vapor-phase SiF2 insertion into a bond of VCl4 producing V(SiClF2)Cl3 by transition-state theory with Eckart tunneling on ωB97M-V//ωB97X-D3(BJ) (remark: this method missed its lab check on rates; overstated, as the saddle lies below the reactants; may be far slower at low pressure) => log10 k at 100 °C (high-pressure limit, k in cm³ molecule⁻¹ s⁻¹) -13.5, log10 k at 200 °C (high-pressure limit, k in cm³ molecule⁻¹ s⁻¹) -13.6, log10 k at 300 °C (high-pressure limit, k in cm³ molecule⁻¹ s⁻¹) -13.6, log10 k at 400 °C (high-pressure limit, k in cm³ molecule⁻¹ s⁻¹) -13.6
gas-phase proton-transfer reaction SiCl(NH2)3 + NH3 → Si(NH2)4 + HCl by transition-state theory with Eckart tunneling on ωB97M-V//ωB97X-D3(BJ) (remark: this method missed its lab check on rates) => log10 k at 100 °C (high-pressure limit, k in cm³ molecule⁻¹ s⁻¹) -18.2, log10 k at 200 °C (high-pressure limit, k in cm³ molecule⁻¹ s⁻¹) -17.3, log10 k at 300 °C (high-pressure limit, k in cm³ molecule⁻¹ s⁻¹) -16.8, log10 k at 400 °C (high-pressure limit, k in cm³ molecule⁻¹ s⁻¹) -16.3
gas-phase protolysis Ti(N(CH3)2)3Cp + N2H4 → Ti(N(CH3)2)3(NH2NH) + CpH by transition-state theory with Eckart tunneling on PW6B95-D3(BJ)//ωB97X-D3(BJ) (remark: the same calculation in ωB97M-V missed its lab check on rates; part of the path wasn't followed, so the barrier may be higher) => log10 k at 100 °C (high-pressure limit, k in cm³ molecule⁻¹ s⁻¹) -26.8, log10 k at 200 °C (high-pressure limit, k in cm³ molecule⁻¹ s⁻¹) -24.4, log10 k at 300 °C (high-pressure limit, k in cm³ molecule⁻¹ s⁻¹) -22.7, log10 k at 400 °C (high-pressure limit, k in cm³ molecule⁻¹ s⁻¹) -21.5
gas-phase proton-transfer reaction Al(CH3)2I + HI → Al(CH3)I2 + CH4 by transition-state theory with Eckart tunneling on CCSD(T)//ωB97X-D3(BJ) (remark: the same calculation in ωB97M-V missed its lab check on rates; its basis overbinds saddles with such heavy atoms, so the barrier is probably too low) => log10 k at 100 °C (high-pressure limit, k in cm³ molecule⁻¹ s⁻¹) -16.1, log10 k at 200 °C (high-pressure limit, k in cm³ molecule⁻¹ s⁻¹) -15.5, log10 k at 300 °C (high-pressure limit, k in cm³ molecule⁻¹ s⁻¹) -15.1, log10 k at 400 °C (high-pressure limit, k in cm³ molecule⁻¹ s⁻¹) -14.7
metathesis reaction AlHCl2 + SiH4 → AlH2Cl + SiH3Cl in the gas phase by transition-state theory with Eckart tunneling on PBE0-D3(BJ)//ωB97X-D3(BJ) (remark: not checked against measurements) => log10 k at 100 °C (high-pressure limit, k in cm³ molecule⁻¹ s⁻¹) -22.5, log10 k at 200 °C (high-pressure limit, k in cm³ molecule⁻¹ s⁻¹) -20.5, log10 k at 300 °C (high-pressure limit, k in cm³ molecule⁻¹ s⁻¹) -19.2, log10 k at 400 °C (high-pressure limit, k in cm³ molecule⁻¹ s⁻¹) -18.2
the gas-phase protolysis TiCpCl3 + HCl → TiCl4 + CpH by transition-state theory with Eckart tunneling on r2SCAN-D4//ωB97X-D3(BJ) (remark: the same calculation in ωB97M-V missed its lab check on rates) => log10 k at 100 °C (high-pressure limit, k in cm³ molecule⁻¹ s⁻¹) -30.2, log10 k at 200 °C (high-pressure limit, k in cm³ molecule⁻¹ s⁻¹) -26.8, log10 k at 300 °C (high-pressure limit, k in cm³ molecule⁻¹ s⁻¹) -24.5, log10 k at 400 °C (high-pressure limit, k in cm³ molecule⁻¹ s⁻¹) -22.9
gas-phase proton-transfer reaction W(NH2)3F3 + NH3 → W(NH2)4F2 + HF by transition-state theory with Eckart tunneling on r2SCAN-D4//ωB97X-D3(BJ) (remark: the same calculation in ωB97M-V missed its lab check on rates) => log10 k at 100 °C (high-pressure limit, k in cm³ molecule⁻¹ s⁻¹) -25.0, log10 k at 200 °C (high-pressure limit, k in cm³ molecule⁻¹ s⁻¹) -22.6, log10 k at 300 °C (high-pressure limit, k in cm³ molecule⁻¹ s⁻¹) -21.0, log10 k at 400 °C (high-pressure limit, k in cm³ molecule⁻¹ s⁻¹) -19.9
gas-phase ligand exchange Hf(N(CH3)2)3Cp + SiH2Cl2 → Hf(N(CH3)2)2CpCl + SiH2ClN(CH3)2 by transition-state theory with Eckart tunneling on ωB97M-V//ωB97X-D3(BJ) (remark: not checked against measurements; overstated, as the saddle lies below the reactants) => log10 k at 100 °C (high-pressure limit, k in cm³ molecule⁻¹ s⁻¹) -18.2, log10 k at 200 °C (high-pressure limit, k in cm³ molecule⁻¹ s⁻¹) -18.0, log10 k at 300 °C (high-pressure limit, k in cm³ molecule⁻¹ s⁻¹) -17.9, log10 k at 400 °C (high-pressure limit, k in cm³ molecule⁻¹ s⁻¹) -17.8
the gas-phase silylation HfI4 + SiHCl3 → Hf(SiCl3)I3 + HI by transition-state theory with Eckart tunneling on PBE0-D3(BJ)//ωB97X-D3(BJ) (remark: not checked against measurements) => log10 k at 100 °C (high-pressure limit, k in cm³ molecule⁻¹ s⁻¹) -37.7, log10 k at 200 °C (high-pressure limit, k in cm³ molecule⁻¹ s⁻¹) -32.8, log10 k at 300 °C (high-pressure limit, k in cm³ molecule⁻¹ s⁻¹) -29.6, log10 k at 400 °C (high-pressure limit, k in cm³ molecule⁻¹ s⁻¹) -27.3
gas-phase abstraction Rh(cod)Cp + F → Rh(cyclo[CH2CH2CHCHCH2CHCHCH])Cp + HF, cod: 1,5-cyclooctadiene by transition-state theory with Eckart tunneling on r2SCAN-D4//ωB97X-D3(BJ) (remark: not checked against measurements; in ωB97M-V at 300 °C it's limited by collisions, so only an upper bound; overstated, as the saddle lies below the reactants) => log10 k at 100 °C (high-pressure limit, k in cm³ molecule⁻¹ s⁻¹) -9.3, log10 k at 200 °C (high-pressure limit, k in cm³ molecule⁻¹ s⁻¹) -9.2, log10 k at 300 °C (high-pressure limit, k in cm³ molecule⁻¹ s⁻¹) -9.2, log10 k at 400 °C (high-pressure limit, k in cm³ molecule⁻¹ s⁻¹) -9.2
metathesis reaction WBr5 + SiH2Cl2 → WBr4Cl + SiH2BrCl in the gas phase by transition-state theory with Eckart tunneling on PW6B95-D3(BJ)//ωB97X-D3(BJ) (remark: not checked against measurements; strong spin-orbit coupling is left out) => log10 k at 100 °C (high-pressure limit, k in cm³ molecule⁻¹ s⁻¹) -23.6, log10 k at 200 °C (high-pressure limit, k in cm³ molecule⁻¹ s⁻¹) -22.0, log10 k at 300 °C (high-pressure limit, k in cm³ molecule⁻¹ s⁻¹) -20.8, log10 k at 400 °C (high-pressure limit, k in cm³ molecule⁻¹ s⁻¹) -20.0
gas-phase proton-transfer reaction Sn(CH3)4 + CH3SH → Sn(CH3S)(CH3)3 + CH4 by transition-state theory with Eckart tunneling on r2SCAN-D4//ωB97X-D3(BJ) (remark: the same calculation in ωB97M-V missed its lab check on rates) => log10 k at 100 °C (high-pressure limit, k in cm³ molecule⁻¹ s⁻¹) -32.4, log10 k at 200 °C (high-pressure limit, k in cm³ molecule⁻¹ s⁻¹) -28.6, log10 k at 300 °C (high-pressure limit, k in cm³ molecule⁻¹ s⁻¹) -26.0, log10 k at 400 °C (high-pressure limit, k in cm³ molecule⁻¹ s⁻¹) -24.1
addition channel of the gas-phase OsO4 + SiH2Cl2 reaction leading to OsO3(SiH2ClO)Cl by transition-state theory with Eckart tunneling on r2SCAN-D4//ωB97X-D3(BJ) (remark: not checked against measurements; may be far slower at low pressure) => log10 k at 100 °C (high-pressure limit, k in cm³ molecule⁻¹ s⁻¹) -28.1, log10 k at 200 °C (high-pressure limit, k in cm³ molecule⁻¹ s⁻¹) -25.1, log10 k at 300 °C (high-pressure limit, k in cm³ molecule⁻¹ s⁻¹) -23.2, log10 k at 400 °C (high-pressure limit, k in cm³ molecule⁻¹ s⁻¹) -21.8
the gas-phase protolysis SnCl4 + CH3C(O)OH → Sn(CH3C(O)O)Cl3 + HCl by transition-state theory with Eckart tunneling on r2SCAN-D4//ωB97X-D3(BJ) (remark: the same calculation in ωB97M-V missed its lab check on rates) => log10 k at 100 °C (high-pressure limit, k in cm³ molecule⁻¹ s⁻¹) -19.2, log10 k at 200 °C (high-pressure limit, k in cm³ molecule⁻¹ s⁻¹) -18.2, log10 k at 300 °C (high-pressure limit, k in cm³ molecule⁻¹ s⁻¹) -17.5, log10 k at 400 °C (high-pressure limit, k in cm³ molecule⁻¹ s⁻¹) -17.0
homogeneous gas-phase silylation step WO2Cl2 + SiH2Cl2 → WO2(SiHCl2)Cl + HCl by transition-state theory with Eckart tunneling on ωB97M-V//ωB97X-D3(BJ) (remark: not checked against measurements) => log10 k at 100 °C (high-pressure limit, k in cm³ molecule⁻¹ s⁻¹) -39.7, log10 k at 200 °C (high-pressure limit, k in cm³ molecule⁻¹ s⁻¹) -34.4, log10 k at 300 °C (high-pressure limit, k in cm³ molecule⁻¹ s⁻¹) -31.0, log10 k at 400 °C (high-pressure limit, k in cm³ molecule⁻¹ s⁻¹) -28.5
metathesis reaction NbBr5 + SiCl4 → NbBr4Cl + SiBrCl3 in the gas phase by transition-state theory with Eckart tunneling on ωB97M-V//ωB97X-D3(BJ) (remark: not checked against measurements) => log10 k at 100 °C (high-pressure limit, k in cm³ molecule⁻¹ s⁻¹) -29.0, log10 k at 200 °C (high-pressure limit, k in cm³ molecule⁻¹ s⁻¹) -26.1, log10 k at 300 °C (high-pressure limit, k in cm³ molecule⁻¹ s⁻¹) -24.2, log10 k at 400 °C (high-pressure limit, k in cm³ molecule⁻¹ s⁻¹) -22.8